DFT results

NiO24P6Ti3V2 (R3, No. 146); r²SCAN+U; V/N 12.1 Å3/atom